According to LDA, a neutral As vacancy in CaYNi2As2 (P-3m1) (24-atom cell) has an electronic DOS in a window of about ±0.4 eV centered on the Fermi energy of 0.597 states/eV per atom. According to PBEsol, Cs2PoAt6 (Fm-3m, cubic) has a computed bandgap energy of 0.62 eV. At the r²SCAN+D3(BJ) level, Mg2PbS3 (P-3m1) shows a direction-averaged hole mass mh (harmonic mean) of 0.427 m_0. At the r2SCAN level, Nb-site Au (site 1 of 2) in triclinic bismuth niobate (1 of 4 replaced) shows a length of lattice vector a of 5.574 Å, a lattice constant b of 7.654 Å, a unit-cell edge length c of 7.801 Å, a mean dopant–neighbour distance over the 6 closest atoms of 1.996 Å and an atomic volume change ΔΩ/Ω0 of -1.554 %. According to PBEsol, a neutral F vacancy in NaBaGaF6 (P312, trigonal) (supercell size: 27 atoms) has a total magnetization of the cell of 1 μ_B and a maximum site-projected spin moment of 0.146 μ_B. At the HSE06 level, the (110) surface of Fr4HfTe4 (I-42m, tetragonal) (thickness t = 10.9 Å) shows a computed bandgap energy of 2.55 eV. According to AM05, the (101) surface of RhPd5 (P4/mmm, tetragonal) (thickness t = 10.6 Å) has a vacuum work function of 4.74 eV. According to rVV10, the (11-20) surface of MgSn2As2 (R-3m, rhombohedral) (thickness t = 8.1 Å) has a vacuum work function of 4.64 eV.